{"compound": "the gas-phase dissociative ionization e⁻ + GaMe2Br → GaMe2⁺ + Br + 2 e⁻", "method": "CCSD(T)//ωB97X-D3(BJ)", "remark": "not checked against measurements", "0 K thermochemical threshold energy [eV]": 10.09}
{"compound": "gas-phase dissociative ionization e⁻ + Si(NMe2)2(NEtMe) → Si(NMe2)(NEtMe)⁺ + NMe2 + 2 e⁻", "method": "r2SCAN-D4//ωB97X-D3(BJ)", "remark": "not checked against measurements", "0 K thermochemical threshold energy [eV]": 9.12}
{"compound": "the gas-phase ion-pair formation e⁻ + nPrSH → CH2CH2SH⁺ (rearranged) + CH3⁻ + e⁻", "system": "parent molecule: 1-propanethiol", "method": "B2GP-PLYP-D3(BJ)//ωB97X-D3(BJ)", "remark": "not checked against measurements", "0 K thermochemical threshold energy [eV]": 10.40}
{"compound": "the gas-phase dissociative electron attachment e⁻ + SeHI → SeH⁻ + I", "method": "CCSD(T)//ωB97X-D3(BJ)", "remark": "not checked against measurements", "0 K thermochemical threshold energy [eV]": -0.47}
{"compound": "dissociative electron attachment to gas-phase CH2FCHF2 giving CHF2CH2⁻ (a weakly bound complex of fragments) + F", "system": "parent molecule: 1,1,2-trifluoroethane", "method": "ωB97M-V//ωB97X-D3(BJ)", "remark": "not checked against measurements", "0 K thermochemical threshold energy [eV]": 2.87}
{"compound": "gas-phase dissociative electron attachment e⁻ + SeH(SiMe3) → Se(SiMe3)⁻ + H", "method": "r2SCAN-D4//ωB97X-D3(BJ)", "remark": "not checked against measurements", "0 K thermochemical threshold energy [eV]": 0.82}
{"compound": "dissociative ionization of gaseous MnI(CO)3 to MnI(CO)2⁺ + CO + 2e⁻ by electron impact", "method": "r2SCAN-D4//ωB97X-D3(BJ)", "remark": "not checked against measurements; a ground state's spin is unsure", "0 K thermochemical threshold energy [eV]": 9.07}
{"compound": "appearance of O⁺ from gaseous RhO2 under electron impact (co-products: RhO + 2 e⁻)", "method": "ωB97M-V//ωB97X-D3(BJ)", "remark": "not checked against measurements; unsure, as CCSD(T) disagrees", "0 K thermochemical threshold energy [eV]": 17.52}
{"compound": "the gas-phase dissociative ionization e⁻ + MoCl(OH) → MoCl + OH⁺ + 2 e⁻", "method": "ωB97M-V//ωB97X-D3(BJ)", "remark": "not checked against measurements", "0 K thermochemical threshold energy [eV]": 17.01}
{"compound": "gas-phase dissociative electron attachment e⁻ + MoMeF → MoF + CH3⁻", "method": "B2GP-PLYP-D3(BJ)//ωB97X-D3(BJ)", "remark": "not checked against measurements", "0 K thermochemical threshold energy [eV]": 2.49}
{"compound": "capture of a free electron by vapor-phase ZnCl2(C2H4) with dissociation to ZnCl2⁻ + C2H4", "method": "CCSD(T)//ωB97X-D3(BJ)", "remark": "not checked against measurements", "0 K thermochemical threshold energy [eV]": -0.67}
{"compound": "gas-phase dissociative electron attachment e⁻ + YH(OEt)2 → Y(OEt)2⁻ + H", "method": "PBE0-D3(BJ)//ωB97X-D3(BJ)", "remark": "not checked against measurements", "0 K thermochemical threshold energy [eV]": 2.04}
{"compound": "gas-phase ion-pair formation e⁻ + SnMe2(tBu) → SnMe2⁻ + tBu⁺ + e⁻", "method": "ωB97M-V//ωB97X-D3(BJ)", "remark": "not checked against measurements", "0 K thermochemical threshold energy [eV]": 7.18}
{"compound": "gas-phase dissociative electron attachment e⁻ + SiH3(nPr) → SiH3 + nPr⁻", "method": "ωB97M-V//ωB97X-D3(BJ)", "remark": "not checked against measurements", "0 K thermochemical threshold energy [eV]": 3.71}
{"compound": "dipolar dissociation (DD) channel e⁻ + AlHCl2 → H⁻ + [AlCl2]⁺ + e⁻ (gas phase)", "method": "CCSD(T)//ωB97X-D3(BJ)", "remark": "not checked against measurements", "0 K thermochemical threshold energy [eV]": 10.69}
{"compound": "gas-phase dissociative electron attachment e⁻ + TaCl2(OEt) → TaCl(OEt) + Cl⁻", "method": "PBE0-D3(BJ)//ωB97X-D3(BJ)", "remark": "not checked against measurements; a ground state's spin is unsure", "0 K thermochemical threshold energy [eV]": 1.24}
{"compound": "gas-phase dissociative ionization e⁻ + Si(OMe) → Si⁺ + OCH3 + 2 e⁻", "method": "PBE0-D3(BJ)//ωB97X-D3(BJ)", "remark": "not checked against measurements", "0 K thermochemical threshold energy [eV]": 12.57}
{"compound": "non-resonant production of the Re⁺/H⁻ ion pair by electron impact on gaseous ReH", "method": "B2GP-PLYP-D3(BJ)//ωB97X-D3(BJ)", "remark": "not checked against measurements", "0 K thermochemical threshold energy [eV]": 9.36}
{"compound": "gas-phase electron–SeCl4 collision process yielding the SeCl3⁺ fragment ion, a neutral Cl atom and 2 free electrons", "method": "r2SCAN-D4//ωB97X-D3(BJ)", "remark": "not checked against measurements", "0 K thermochemical threshold energy [eV]": 10.13}
{"compound": "gas-phase ion-pair formation e⁻ + SiMe3(acac) → SiMe2(acac)⁺ + CH3⁻ + e⁻", "system": "acac: acetylacetonato", "method": "B2GP-PLYP-D3(BJ)//ωB97X-D3(BJ)", "remark": "not checked against measurements", "0 K thermochemical threshold energy [eV]": 7.24}
{"compound": "gas-phase dissociative ionization e⁻ + MoOCl(OiPr) → MoOCl⁺ + OiPr + 2 e⁻", "method": "PBE0-D3(BJ)//ωB97X-D3(BJ)", "remark": "not checked against measurements", "0 K thermochemical threshold energy [eV]": 12.42}
{"compound": "gas-phase dissociative ionization e⁻ + Co(NH2)(chd) → Co(NH2)⁺ + chd + 2 e⁻", "system": "chd: 1,3-cyclohexadiene", "method": "PBE0-D3(BJ)//ωB97X-D3(BJ)", "remark": "not checked against measurements; a ground state's spin is unsure", "0 K thermochemical threshold energy [eV]": 9.10}
{"compound": "the gas-phase dissociative ionization e⁻ + GeBrI → GeBr + I⁺ + 2 e⁻", "method": "ωB97M-V//ωB97X-D3(BJ)", "remark": "not checked against measurements", "0 K thermochemical threshold energy [eV]": 12.94}
{"compound": "gas-phase dissociative electron attachment e⁻ + SnMeCl2 → SnCl2⁻ + CH3", "method": "r2SCAN-D4//ωB97X-D3(BJ)", "remark": "not checked against measurements", "0 K thermochemical threshold energy [eV]": -0.74}
{"compound": "gas-phase dissociative ionization e⁻ + SiBr(NMe2) → Si(NMe2)⁺ + Br + 2 e⁻", "method": "CCSD(T)//ωB97X-D3(BJ)", "remark": "not checked against measurements", "0 K thermochemical threshold energy [eV]": 10.16}
{"compound": "gas-phase dissociative ionization e⁻ + GaMe(OMe) → GaMe + OCH3⁺ (rearranged) + 2 e⁻", "method": "PBE0-D3(BJ)//ωB97X-D3(BJ)", "remark": "not checked against measurements", "0 K thermochemical threshold energy [eV]": 9.60}
{"compound": "gas-phase dissociative ionization e⁻ + SiMe(NH2)2 → SiMe(NH2)⁺ + NH2 + 2 e⁻", "method": "ωB97M-V//ωB97X-D3(BJ)", "remark": "not checked against measurements", "0 K thermochemical threshold energy [eV]": 10.61}
{"compound": "capture of a free electron by vapor-phase CF3OCHF2 with dissociation to CHF2O⁻ + CF3", "system": "parent molecule: difluoromethyl trifluoromethyl ether", "method": "PBE0-D3(BJ)//ωB97X-D3(BJ)", "remark": "not checked against measurements", "0 K thermochemical threshold energy [eV]": 0.67}
{"compound": "electron-impact ion-pair formation from gas-phase C3F8 producing C2F5⁻ and CF3⁺", "system": "parent molecule: octafluoropropane", "method": "ωB97M-V//ωB97X-D3(BJ)", "remark": "not checked against measurements", "0 K thermochemical threshold energy [eV]": 10.98}
{"compound": "NSi2H6⁻ formation from TaCl4(NSi2H6) by gas-phase DEA with loss of neutral TaCl4", "method": "PBE0-D3(BJ)//ωB97X-D3(BJ)", "remark": "not checked against measurements", "0 K thermochemical threshold energy [eV]": 0.98}
{"compound": "the gas-phase dissociative ionization e⁻ + Ru(chd) → Ru⁺ + chd + 2 e⁻", "system": "chd: 1,3-cyclohexadiene", "method": "CCSD(T)//ωB97X-D3(BJ)", "remark": "not checked against measurements; a large triples correction; an atom's spin-orbit lowering may be too small", "0 K thermochemical threshold energy [eV]": 9.73}
{"compound": "gas-phase dissociative ionization e⁻ + Zr(vinyl)(OMe)3 → Zr(vinyl)(OMe)2⁺ + OCH3 + 2 e⁻", "method": "PBE0-D3(BJ)//ωB97X-D3(BJ)", "remark": "not checked against measurements", "0 K thermochemical threshold energy [eV]": 10.46}